Computed values

Au3Pt on amorphous ZrO2 | r²SCAN (remark: a learned potential made the glass; this method failed a lab check: effective work function on HfO₂) | effective metal work function: 5.066 eV